{"formula": "HfTi2C3", "sg": "I4/mmm", "case": "(100) surface, film 9.4 angstroms in thickness", "xc": "HSEsol", "calculated E_g [eV]": 0.00}